Simulation summary

Formula	Space group	Theory	Result
tetragonal BaCu2Se2	I4/mmm	r2SCAN meta-GGA	shortest Cu–Se distance 2.50 Å; shortest Ba–Se distance 3.39 Å
orthorhombic Rb2LiPO4	Cmc21	r2SCAN meta-GGA	shortest P–O distance 1.54 Å; shortest Li–O distance 1.88 Å; shortest Rb–O distance 2.85 Å
ZrNF	P21/c	r2SCAN meta-GGA	shortest Zr–N distance 2.11 Å; shortest Zr–F distance 2.21 Å
tetragonal YAgOSe	P4/nmm	r2SCAN meta-GGA	shortest Y–O distance 2.25 Å; nearest-neighbour Ag–Ag distance 2.79 Å; shortest Ag–Se distance 2.79 Å
tetragonal CsZn4As2P	P4/mmm	r2SCAN meta-GGA	shortest Zn–As distance 2.48 Å; shortest Zn–P distance 2.58 Å; shortest Cs–As distance 3.76 Å
tetragonal Sr2Ca2BiSbO	I4mm	r²SCAN+rVV10	shortest Ca–O distance 2.40 Å; shortest Sr–O distance 2.73 Å; shortest Ca–Sb distance 3.28 Å; shortest Ca–Bi distance 3.33 Å
fresnoite-type Cs2V3O8	-	r²SCAN+U	shortest V–O distance 1.60 Å; shortest Cs–O distance 2.96 Å
zinc-blende gallium antimonide	F-43m	r²SCAN+rVV10	shortest Ga–Sb distance 2.64 Å